Computed values

1. trigonal V3CrAl2C2 (vanadium chromium aluminum carbide) (space group P3m1): DFT-r2SCAN shear modulus 136 GPa, Young's modulus 322 GPa, Poisson ratio 0.19, density 5.00 g/cm³, hydrostatic bulk modulus 170 GPa, universal anisotropy index 0.02
2. tetragonal Ti-Rh compound Ti2Rh3 (space group I4/mmm): DFT-r2SCAN shear modulus 49.8 GPa, Young's modulus 138 GPa, Poisson ratio 0.39, density 9.16 g/cm³, hydrostatic bulk modulus 204 GPa, universal anisotropy index 2.0
3. monoclinic InAlS2 (indium aluminum sulfide) (space group C2/c): r2SCAN+rVV10 shear modulus 13.7 GPa, Young's modulus 35.2 GPa, Poisson ratio 0.28, density 3.60 g/cm³, hydrostatic bulk modulus 23.4 GPa, universal anisotropy index 3.2
4. monoclinic Co2AsP (space group P21/m): DFT-r2SCAN shear modulus 98.0 GPa, Young's modulus 248 GPa, Poisson ratio 0.27, density 7.56 g/cm³, hydrostatic bulk modulus 176 GPa, universal anisotropy index 0.21
5. trigonal Ti-Ta-Mo compound Ti6Ta2Mo (space group P-3): DFT-r2SCAN shear modulus 48.2 GPa, Young's modulus 130 GPa, Poisson ratio 0.35, density 8.02 g/cm³, hydrostatic bulk modulus 143 GPa, universal anisotropy index 0.80
6. orthorhombic Cs2PdSe2 (cesium palladium selenide) (space group Immm): r2SCAN+rVV10 shear modulus 10.8 GPa, Young's modulus 29.0 GPa, Poisson ratio 0.35, density 5.56 g/cm³, hydrostatic bulk modulus 30.5 GPa, universal anisotropy index 11
7. WMoSe2S2 (space group P-6m2): r2SCAN+rVV10 shear modulus 38.9 GPa, Young's modulus 94.5 GPa, Poisson ratio 0.21, density 7.19 g/cm³, hydrostatic bulk modulus 39.8 GPa, universal anisotropy index 5.1
8. ZnMn4Se8 (space group F-43m): DFT-r2SCAN shear modulus 23.4 GPa, Young's modulus 60.8 GPa, Poisson ratio 0.30, density 5.35 g/cm³, hydrostatic bulk modulus 50.7 GPa, universal anisotropy index 0.67
9. monoclinic Ba2Ho(BO3)2Cl (space group P21/m): DFT-r2SCAN shear modulus 33.4 GPa, Young's modulus 87.6 GPa, Poisson ratio 0.31, density 5.17 g/cm³, hydrostatic bulk modulus 72.3 GPa, universal anisotropy index 1.8
10. monoclinic Lu15ScO24 (lutetium scandium oxide) (space group C2): DFT-r2SCAN shear modulus 75.1 GPa, Young's modulus 196 GPa, Poisson ratio 0.30, density 9.21 g/cm³, hydrostatic bulk modulus 164 GPa, universal anisotropy index 0.08
11. tetragonal Ti-Pd-Bi compound TiPd9Bi2 (space group P4/mmm): DFT-r2SCAN shear modulus 41.3 GPa, Young's modulus 114 GPa, Poisson ratio 0.37, density 12 g/cm³, hydrostatic bulk modulus 151 GPa, universal anisotropy index 0.23
12. hexagonal La5ZnSi3 (lanthanum zinc silicide) (space group P-62m): DFT-r2SCAN shear modulus 19.4 GPa, Young's modulus 52.0 GPa, Poisson ratio 0.34, density 5.65 g/cm³, hydrostatic bulk modulus 53.2 GPa, universal anisotropy index 0.36
13. tetragonal Zr-Au-Ga compound ZrAuGa2 (space group P4/mmm): DFT-r2SCAN shear modulus 53.4 GPa, Young's modulus 140 GPa, Poisson ratio 0.31, density 10.2 g/cm³, hydrostatic bulk modulus 126 GPa, universal anisotropy index 0.30
14. La3Cu2Sn4 (space group C2/m): DFT-r2SCAN shear modulus 40.6 GPa, Young's modulus 101 GPa, Poisson ratio 0.25, density 7.03 g/cm³, hydrostatic bulk modulus 64.6 GPa, universal anisotropy index 0.29
15. monoclinic MgMnScS4 (magnesium manganese scandium sulfide) (space group C2/c): DFT-r2SCAN shear modulus 26.2 GPa, Young's modulus 70.1 GPa, Poisson ratio 0.34, density 2.90 g/cm³, hydrostatic bulk modulus 71.9 GPa, universal anisotropy index 1.0
16. monoclinic GaAl3N4 (gallium aluminum nitride) (space group Pm): DFT-r2SCAN shear modulus 127 GPa, Young's modulus 317 GPa, Poisson ratio 0.25, density 4.03 g/cm³, hydrostatic bulk modulus 207 GPa, universal anisotropy index 0.06